Calculated properties

* MgZn$_{3}$Se$_{4}$ [P-43m, no. 215], point defect Pt$_\text{Zn}$, an ordered alloy: r2SCAN meta-GGA platinum Bader net charge at a total defect charge of 0 0.09 e, platinum Bader net charge at a total defect charge of -1 -0.19 e, platinum Bader net charge at a total defect charge of -2 -0.50 e
* tetragonal PbTiO$_{3}$, point defect Pt$_\text{i}$: r2SCAN meta-GGA (remark: this charge state isn't settled) platinum Bader net charge at a total defect charge of +4 0.93 e